Calculated properties

r²SCAN predicts that intermetallic Y₃Co₂Al₉ (space group Immm, orthorhombic) has a density of states within about 0.4 eV of the Fermi level of 0.390 states/eV per atom. PBEsol gives the (11-20) facet of BaRhBiO₆ (barium rhodium bismuth oxide) (space group P312, trigonal) (slab thickness = 10.8 Å) a largest spin moment on one atom of 0.571 μB. r2SCAN+D3(BJ) predicts that HfSn₂S₄Se₂ (space group C2/m, monoclinic) has a mean electron mass of 0.81 m_e. r²SCAN gives Sb substituting for Te in MgCdSTe (space group Pmm2) (1 in 8) a lattice constant a of 4.266 Å, a lattice constant b of 4.390 Å, a lattice constant c of 6.161 Å, a mean distance from the doped site to its 4 nearest neighbours of 2.776 Å and a change in volume per atom of 0.012 %. PBEsol gives Ti₂IrCo₂NiAl₂ (space group P-4m2, tetragonal) a spin polarisation near the Fermi level of 8.47 % and a largest spin moment on one atom of 0.801 μB. r²SCAN predicts that Ti3NbC2N2 (space group Pm) has a density of states within about 0.4 eV of the Fermi level of 0.348 states/eV per atom. PBEsol predicts that Pb substituting for Sn in Y6NiSn2 (space group P-62m) (1 in 6) has a density of states within about 0.4 eV of the Fermi level of 1.234 states/eV per atom. r²SCAN predicts that a Mo-for-Os substitution in Os₂B₃ (osmium boride) (space group P6₃/mmc, hexagonal) (1-in-16 replacement) (remark: doubtful) has a substitution energy of -0.81 eV.